Calculated properties

B2 NiAl
functional: DFT-PBEsol
c44: 129.4 GPa
νH: 0.305
longitudinal sound speed in the polycrystalline material: 6.781 km/s
transverse sound velocity vt of the polycrystalline aggregate: 3.592 km/s
elastic-constant Debye temperature TD: 526.4 K
experiment: C44 = 116.8 GPa (single crystal), Poisson's ratio = 0.313 (298 K)

cubic YCl (F-43m)
functional: r2SCAN+rVV10
remark: doubtful: the average over energy may be far from the value at the Fermi level itself, and can even change the other way
electronic density of states near the Fermi level (within about 0.2 eV): 0.784 states/eV per atom